Simulation summary

* Si dangling bond (backed by two Si and one O) with P in place of the Si near the interface of SiO2 on Si(001), z = 1.3 Å into Si, with z = 0 at interface 1: hybrid DFT (HSE06) (remark: one site in one model; shallow levels aren't counted) thermodynamically stable charge state across the entire band gap of Si 0.00 e